Computed values

According to HSE06 hybrid DFT, tetragonal SrCuTeF in P4/nmm has an optical dielectric constant of 5.63, a refr. index of 2.37, a double refraction of 0.387, a sub-bandgap reflectance of 0.166 and an electronic polarisability of 12.0 Å³ per formula unit.
According to r2SCAN + SOC, free carriers (electrons) in monoclinic Ag₂HgSiSeS₃ in Cm (remark: The undoped crystal's own electrons and holes change the coefficient by 10 μV/K or more up to 10¹⁸ per cm³ at 900 K, and the second set's often at heavier doping and lower temperature too. Those values hang on the gap, and on giving electrons and holes the same relaxation time. r2SCAN usually makes a gap too narrow. HSE06 gives these bands a gap of 1.33 eV) has a Seebeck coefficient (1e+18 cm⁻³ doping, 600 K) of -374 uV/K, a Seebeck coefficient (1e+19 cm⁻³ doping, 600 K) of -190 uV/K and a Seebeck coefficient (1e+20 cm⁻³ doping, 600 K) of -72 uV/K.
At the r2SCAN + SOC level, electrons in Zn4SeS3 in P-43m shows a Seebeck coefficient (1e+18 cm⁻³ doping, 600 K) of -370 uV/K, a Seebeck coefficient (1e+19 cm⁻³ doping, 600 K) of -184 uV/K and a Seebeck coefficient (1e+20 cm⁻³ doping, 600 K) of -58 uV/K.
According to HSE06 + SOC, free carriers (electrons) in CsGaS₂-mC16 has a Seebeck coefficient (1e+18 cm⁻³ doping, 300 K) of -468 uV/K, a Seebeck coefficient (1e+19 cm⁻³ doping, 300 K) of -298 uV/K and a Seebeck coefficient (1e+21 cm⁻³ doping, 300 K) of -58 uV/K.
According to HSE06 + SOC, free carriers (electrons) in rhombohedral Ca₄PdO₆ (calcium palladium oxide) in R3̄c has a Seebeck coefficient (1e+18 cm⁻³ doping, 300 K) of -690 uV/K, a Seebeck coefficient (1e+19 cm⁻³ doping, 300 K) of -492 uV/K, a Seebeck coefficient (1e+20 cm⁻³ doping, 300 K) of -298 uV/K and a Seebeck coefficient (1e+21 cm⁻³ doping, 300 K) of -128 uV/K.
At the HSE06 + SOC level, orthorhombic Sc₂TeSe₂ in Immm shows an undoped electrical conductivity over relaxation time at 600 K of 6e-05 ×10¹⁸ per Ω m s and an undoped electrical conductivity over relaxation time at 900 K of 0.0050 ×10¹⁸ per Ω m s.
According to r2SCAN+rVV10, chalcopyrite CuAlTe₂ has a one-dimensional r.m.s. amplitude of vibration of copper atoms at 298 K of 0.127 angstrom, a one-dimensional r.m.s. amplitude of vibration of aluminum atoms at 298 K of 0.105 angstrom and a one-dimensional r.m.s. amplitude of vibration of tellurium atoms at 298 K of 0.100 angstrom.
At the r2SCAN+rVV10 and r2SCAN level, orthorhombic CuHgSI in Pna2₁ (remark: signs depend on the cell's orientation) shows a piezoelectric matrix element d15 (strain-charge form) of 16.3 pC/N, a piezoelectric matrix element d24 (strain-charge form) of 20.2 pC/N, a piezoelectric matrix element d31 (strain-charge form) of -4.7 pC/N, a piezoelectric matrix element d32 (strain-charge form) of 5.0 pC/N and a piezoelectric matrix element d33 (strain-charge form) of 3.7 pC/N.
According to r2SCAN meta-GGA, orthorhombic Mg₂(PO₄)Cl in Pna2₁ (remark: signs depend on the cell's orientation) has an electronic term of the EO tensor element r23 of -0.14 pm/V, an electronic term of the EO tensor element r33 of 0.01 pm/V, an electronic term of the EO tensor element r42 of -0.14 pm/V, an electronic term of the EO tensor element r13 of 0.09 pm/V and an electronic term of the EO tensor element r51 of 0.09 pm/V.
According to r2SCAN meta-GGA, trigonal YSc₂N₃ (yttrium scandium nitride) in P3̄m1 has an E_f of -2.05 eV per atom.
According to r2SCAN+rVV10, orthorhombic HgCdS₂ (mercury cadmium sulfide) in Pna2₁ (at 300 K) has a phonon frequency below which 50% of the heat is carried for a grain size of 100 nm of 46 1/cm and a phonon frequency below which 90% of the heat is carried for a grain size of 100 nm of 106 1/cm.
At the r2SCAN + SOC level, electrons in Cd2OTe in I-42d (remark: The undoped crystal's own electrons and holes change the coefficient by 10 μV/K or more up to 10¹⁸ per cm³ at 300 K, up to 10¹⁹ at 600 K and up to 10¹⁹ at 900 K, and the second set's often at heavier doping and lower temperature too. Those values hang on the gap, and on giving electrons and holes the same relaxation time. r2SCAN usually makes a gap too narrow. HSE06 gives these bands a gap of 0.41 eV) shows a highest power factor normalised by the relaxation time at 300 K of 0.69 ×10¹⁰ W/(m K² s), a highest power factor normalised by the relaxation time at 600 K of 2.2 ×10¹⁰ W/(m K² s) and a highest power factor normalised by the relaxation time at 900 K of 4.4 ×10¹⁰ W/(m K² s).